tetragonal Mg₂YbKO₄ (No. 123) by r2SCAN → net spin moment 0.00 Bohr magnetons per atom
beta-CrRbCl₃ by r²SCAN+U → net spin moment 0.00 Bohr magnetons per atom
monoclinic lead zinc tungstate (Pb₂ZnWO₆) (No. 5) by r²SCANh → net spin moment 0.00 Bohr magnetons per atom
trigonal TaTi₃C₃Cl₂ (No. 156) by r²SCAN+rVV10 → net spin moment 0.00 Bohr magnetons per atom
orthorhombic Sc₄CaSi₃ (No. 63) by PBE → net spin moment 0.00 Bohr magnetons per atom
tetragonal ThCeAsP (No. 109) by r2SCAN (remark: the magnetic order is undecided) → net spin moment 0.13 Bohr magnetons per atom
orthorhombic InMg₂CuSe₄ (No. 31) by r2SCAN → net spin moment 0.00 Bohr magnetons per atom
tetragonal Si₉O₂₀H₄ (No. 82) by r²SCAN+rVV10 → net spin moment 0.00 Bohr magnetons per atom
orthorhombic RuDyB₄ (No. 65) by PBE (remark: 4f moments left out) → net spin moment 0.00 Bohr magnetons per atom
Cs5Rb3Sn4Cl16 (Pmc21) by r²SCAN+rVV10 → net spin moment 0.00 Bohr magnetons per atom
tetragonal MgLiBN₂ (No. 119) by r²SCANh → net spin moment 0.00 Bohr magnetons per atom
triclinic FeTeBr₇ (No. 1) by r²SCAN+rVV10 → net spin moment 0.00 Bohr magnetons per atom
tetragonal Co₂MgSc₃ (No. 123) by r2SCAN → net spin moment 0.18 Bohr magnetons per atom
orthorhombic CrErB₄ (No. 65) by PBE (remark: 4f moments left out) → net spin moment 0.00 Bohr magnetons per atom
hexagonal AgI₂ (No. 187) by PBE → net spin moment 0.00 Bohr magnetons per atom
Zr2WMo3 (R-3m) by r2SCAN → net spin moment 0.00 Bohr magnetons per atom
orthorhombic Ga₂BaSe₄ (No. 66) by r²SCAN+rVV10 → net spin moment 0.00 Bohr magnetons per atom
tetragonal V₄ZrC₄ (No. 87) by PBEsol → net spin moment 0.00 Bohr magnetons per atom
orthorhombic IrScSi₂ (No. 62) by r2SCAN → net spin moment 0.00 Bohr magnetons per atom
tetragonal Ni₄O₅ (No. 87) by r²SCAN+U → net spin moment 0.00 Bohr magnetons per atom
monoclinic WFeCl₆ (No. 3) by r²SCAN+U+rVV10 (remark: the magnetic order is undecided) → net spin moment 0.25 Bohr magnetons per atom
orthorhombic MnNaCl₄ (No. 43) by r2SCAN → net spin moment 0.67 Bohr magnetons per atom
hexagonal Al₃Zr₃C₅ (No. 187) by r2SCAN → net spin moment 0.00 Bohr magnetons per atom
monoclinic strontium metavanadate (SrV₂O₆) (No. 15) by r2SCAN → net spin moment 0.00 Bohr magnetons per atom
NaSiBO4 (Pc) by PBE → net spin moment 0.00 Bohr magnetons per atom
tetragonal Mn₂LuB₂ (No. 139) by r2SCAN → net spin moment 0.00 Bohr magnetons per atom
YTi3N5 (Cm) by r2SCAN → net spin moment 0.00 Bohr magnetons per atom
rhombohedral K₃OCl (No. 167) by PBE → net spin moment 0.00 Bohr magnetons per atom
monoclinic HfAuRbTe₃ (No. 11) by r²SCAN+rVV10 → net spin moment 0.00 Bohr magnetons per atom
alpha-vanadium(V) oxide (No. 59) by r²SCAN+U → net spin moment 0.00 Bohr magnetons per atom
hexagonal SnInNi₆ (No. 187) by r2SCAN (remark: the magnetic order is undecided) → net spin moment 0.06 Bohr magnetons per atom
orthorhombic NiMg₂Sc₄Si₃ (No. 38) by r2SCAN → net spin moment 0.00 Bohr magnetons per atom